crystal & space group & system & functional & remark & binding energy E$_{b}$ between the vacancy and the B interstitial (zero-point vibrations omitted, positive if binding is favourable) [eV] & B–vacancy binding energy (relative to interstitial B, positive for attraction, with r2SCAN ZPE correction) [eV] \\
\hline
TiAlN$_{2}$ & No. 141 & B bound to the Al vacancy, B with 3 NN N, one host atom moved: Ti_Ti → Ti_Al & r2SCAN+rVV10 on rescaled r2SCAN geometries & not checked against measurements; the lone vacancy reconstructs, with one Ti atom moved from its own site to a site of Al & 4.21 & 4.22 \\
Ta$_{2}$N (ditantalum nitride) & No. 162 & B bound to the Ta vacancy, B coordinated by 5 Ta and 2 N & r2SCAN+rVV10 on rescaled r2SCAN geometries & not checked against measurements; the lowest interstitial has a host atom off its site, which may take a high barrier to reach; in the undisturbed crystal it would dissolve less, bind to vacancies more strongly and perhaps move faster; a site further from the vacancy may bind it more & 0.03 & 0.05 \\